DFT results

Q: What does OFR2 give for W6Se3S (Amm2)?
A: The N(E) within ~0.4 eV of EF is 0.794 states/eV per atom.

Task: estimate the PBEsol result for Ta_Ge in chalcopyrite magnesium germanium arsenide (1 in every 8 substituted).
Answer: substitutional energy 1.06 eV

Task: estimate the PBEsol result for CoCuSn4 (P4/mmm).
Answer: volume per atom 20.2 Å³ per atom

Task: estimate the MACE-MPA-0 (machine-learned potential) result for the (010) Y4CoPd surface (C2/c) (13.1 Å thin film).
Answer: specific surface energy 0.62 J m-2